DFT results

Within rev-vdW-DF2, the band of the C-C stretch of CH3 bonded to C (mixed with the C-C stretch of CH2 bonded to C and Si; one mode per cell) at the reacting site after the step O-H* + Si(nPr)Cl3 → O-Si(nPr)Cl2* + HCl on α-cristobalite SiO<sub>2</sub>(101) slab bearing 4.9 single silanols (≡Si-OH) per square nanometer of surface (cell area 1.6 nm²) (remark: not checked against measurements; the product may have lower forms) is found to have a surface-normal component of the infrared intensity per cell of 0.1 km/mol. The band of the umbrella of CH3 bonded to N (mixed with the antisymmetric deformation of CH3 bonded to N; 6 modes per cell) at the reacting site after the step C-H* + Hf(NMe2)4 → C-Hf(NMe2)3* + HNMe2 on diamond(111) with 1 ML of H (one on each surface C atom) (cell area 0.9 nm²) was studied in rev-vdW-DF2 (remark: not checked against measurements; the product may have lower forms), where its surface-normal component of the infrared intensity per cell equals 0.1 km/mol. The band of the bend of OH bonded to Ga (the higher in wavenumber of 2 such; one mode per cell) at the reacting site before the step O-HfCl3* + H2O → O-HfCl2(OH)* + HCl (earlier: HfCl4 binds at O-H and loses Cl as HCl) on amorphous InGaZnO4 with 6.9 OH per nm² (1.2 nm² cell) was studied in PBEsol (remark: not checked against measurements; one small patch, and a learned potential made the glass; other bonds also changed, which the equation doesn't show; rough, from few k-points), where its I<sub>IR</sub> per cell (in-plane, x + y) equals 110 km/mol. The band of the Si-O stretch of O bonded to Al and Si (mixed with the Al-O stretch of O bonded to Al and Si; one mode per cell) at the reacting site after the step O-H* + SiMe3(NMe2) → O-SiMe3* + HNMe2 on α-Al<sub>2</sub>O<sub>3</sub>(1-102) (hydroxylated, terminal OH: 4.1 nm⁻², bridging OH: 4.1 nm⁻²) (cell area 1.2 nm²) was studied in PBEsol (remark: not checked against measurements; the product may have lower forms), where its surface-normal component of the infrared intensity per cell equals 190 km/mol. Within r2SCAN+rVV10, the band of the O-C stretch of CH3 bonded to O (mixed with the symmetric Hf-O stretch of O bonded to C and Hf; the higher in wavenumber of 2 such; one mode per cell) at the reacting site after the step Si-H* + Hf(OMe)4 → Si-Hf(OMe)3* + MeOH on H-saturated Si(100)-2×1 (two H per dimer, one on each Si) (cell area 1.2 nm²) (remark: not checked against measurements; the product may have lower forms) is found to have a surface-normal component of the infrared intensity per cell of 100 km/mol. Within PBEsol, the band of the symmetric Mo-N stretch of N bonded to C and three Mo (mixed with the motion of the slab's own bonds; one mode per cell) at the reacting site after the step NMe2* → NMe* + CH3* (earlier: NMe2 is adsorbed alone) on bare Mo(110) surface (cell area 1.1 nm²) (remark: not checked against measurements; the product may have lower forms) is found to have a surface-normal component of the infrared intensity per cell of 0.1 km/mol. Within PBEsol, the band of the antisymmetric deformation of CH3 bonded to C (mixed with the scissor of CH2 bonded to two C; 3 modes per cell) at the reacting site after the step N-H* + Si(nPr)(OMe)3 → N-Si(nPr)(OMe)2* + MeOH on β-Si<sub>3</sub>N<sub>4</sub>(0001) with surface densities of 6.0 nm⁻² for NH<sub>2</sub> and 6.0 nm⁻² for NH (cell area 1.5 nm²) (remark: not checked against measurements; the product may have lower forms) is found to have a surface-normal component of the infrared intensity per cell of 6.2 km/mol. Within r2SCAN+rVV10, the band of the symmetric Si-C stretch of CH3 bonded to Si (one mode per cell) at the reacting site after the step SiMe3(NMe2) → SiMe3* + NMe2* on bare Ge(100), with buckled dimers (p(2×2)) (1.3 nm² cell) (remark: not checked against measurements; the product may have lower forms) is found to have a surface-normal component of the infrared intensity per cell of 4.9 km/mol. Within rev-vdW-DF2, the band of the Mo-O stretch of O bonded to Mo (one mode per cell) at the reacting site after the step MoO2Cl2 → MoO2Cl* + Cl* on Ru(0001), with a quarter layer of O in hcp hollows (2×2) (cell area 1.0 nm²) (remark: not checked against measurements; the product may have lower forms) is found to have a surface-normal component of the infrared intensity per cell of 99 km/mol. The band of the O-H stretch of hydrogen-bonded OH bonded to two Hf (3 modes per cell) at the reacting site before the step O-H* + TaCl5 → O-TaCl4* + HCl on hydroxylated monoclinic HfO<sub>2</sub>(-111) with terminal and bridging OH densities of 2.3 and 2.3 nm⁻² respectively (cell area 1.3 nm²) was studied in PBEsol (remark: not checked against measurements), where its surface-normal component of the infrared intensity per cell equals 140 km/mol. The band of the rock of CH3 bonded to N (the highest in wavenumber of 4 such; one mode per cell) at the reacting site after the step SiMe3(NMe2) → SiMe3* + NMe2* on bare Au(111) surface (cell area 1.2 nm²) was studied in r2SCAN+rVV10 (remark: not checked against measurements; the real surface's full reconstruction is left out; the product may have lower forms), where its surface-normal component of the infrared intensity per cell equals 0.3 km/mol. Within r2SCAN+rVV10, the band of the antisymmetric Mo-Cl stretch of Cl bonded to Al and Mo (mixed with the antisymmetric Al-Mo stretch of Mo bonded to four Al and four Cl; Al-Cl stretch of Cl bonded to Al and Mo; one mode per cell) at the reacting site after the step MoCl5 → MoCl4* + Cl* on bare Al(111) (1.1 nm² cell) (remark: not checked against measurements; the product may have lower forms) is found to have a surface-normal component of the infrared intensity per cell of 2.0 km/mol. The band of the rock of CH2 bonded to two C (mixed with the rock of CH3 bonded to C; the higher in wavenumber of 2 such; one mode per cell) at the reacting site after the step Ru(EtCp)2 → C14H17Ru* + H* (Ru(EtCp)2 dissociates at a C-H bond of an ethyl's CH3) on bare Ir(111) surface (cell area 1.0 nm²) was studied in r2SCAN+rVV10 (remark: not checked against measurements; the product may have lower forms), where its surface-normal component of the infrared intensity per cell equals 0.0 km/mol. Within r2SCAN+rVV10, the band of the symmetric W-C stretch of C bonded to O and three W (mixed with the skeletal bend at C bonded to O and three W; one mode per cell) at the reacting site after the step Ru(dmbd)(CO)3 → Ru(dmbd)(CO)2* + CO* (dmbd = 2,3-dimethylbutadiene) on bare W(110) surface (cell area 1.1 nm²) (remark: not checked against measurements; the product may have lower forms) is found to have a surface-normal component of the infrared intensity per cell of 0.3 km/mol. Within PBEsol, the band of the bend of SH bonded to three Zn (the higher in wavenumber of 2 such; one mode per cell) at the reacting site before the step S-H* + HfCl4 → S-HfCl3* + HCl on ZB ZnS(110) at a coverage of 1 H<sub>2</sub>S per top-layer Zn (2/3 as H<sub>2</sub>S*, 1/3 as SH* + H*) (cell area 1.2 nm²) (remark: not checked against measurements; rough, from few k-points) is found to have an I<sub>IR</sub> per cell (in-plane, x + y) of 2.4 km/mol.